DFT results

r²SCAN ΔSCF on r²SCAN+rVV10 geometries run on bare Mo(110), C atom (in C3H9Si; bonded to 3 H and Si) of reacted SiMe3Cl (split into C3H9Si (on Mo) and Cl (on Mo)), coverage 0.89 per nm² (remark: not checked against measurements; other products may be lower) finished: core-level C 1s binding-energy shift (relative to C bonded to 3 H and Si in gaseous SiMe3Cl, after adding the adsorbate-free surface's work function) = -1.70 eV, initial-state part of the C 1s shift (relative to C bonded to 3 H and Si in gaseous SiMe3Cl, after adding the adsorbate-free surface's work function) = 0.64 eV, final-state (screening) part of the C 1s shift (relative to C bonded to 3 H and Si in gaseous SiMe3Cl, after adding the adsorbate-free surface's work function) = -2.34 eV
r²SCAN ΔSCF on r²SCAN+rVV10 geometries run on dried amorphous SiO2 substrate with exposed, strained silicon sites and 1.4 × 10¹⁴ free OH groups per cm², C atom (bonded to 3 H and N; one of 3 alike) of intact adsorbed NMe3, surface concentration Γ = 0.69 nm⁻² (remark: not checked against measurements; one small patch, and a learned potential made the glass; the surface is metastable, as it has a lower form) finished: core-level C 1s binding-energy shift (relative to C bonded to 3 H and N in gaseous NMe3) = 1.10 eV, initial-state part of the C 1s shift (relative to C bonded to 3 H and N in gaseous NMe3) = 1.90 eV, final-state (screening) part of the C 1s shift (relative to C bonded to 3 H and N in gaseous NMe3) = -0.80 eV
PBEsol ΔSCF on r²SCAN+rVV10 geometries run on pristine (010) facet of Pnma NiSi (smallest lattice constant b), C atom (bonded to 2 H, O and C) of intact adsorbed EtOH, surface concentration Γ = 0.89 nm⁻² (remark: not checked against measurements; the thin slab distorts; the surface is metastable, as it has a lower form) finished: core-level C 1s binding-energy shift (relative to C bonded to 2 H, O and C in gaseous EtOH, after adding the adsorbate-free surface's work function) = -0.68 eV
r²SCAN ΔSCF on r²SCAN+rVV10 geometries run on adsorbate-free Si(100) with buckled Si-Si dimers in a p(2×2) arrangement, C atom (in C4H10Ga; bonded to 2 H, C and Ga; one of 2 alike) of reacted GaEt3 (split into C4H10Ga (on Si) and C2H5 (on Si)), surface concentration Γ = 0.85 nm⁻² (remark: not checked against measurements; other products may be lower) finished: core-level C 1s binding-energy shift (relative to C bonded to 2 H, C and Ga in gaseous GaEt3) = -0.75 eV, initial-state part of the C 1s shift (relative to C bonded to 2 H, C and Ga in gaseous GaEt3) = 0.79 eV, final-state (screening) part of the C 1s shift (relative to C bonded to 2 H, C and Ga in gaseous GaEt3) = -1.54 eV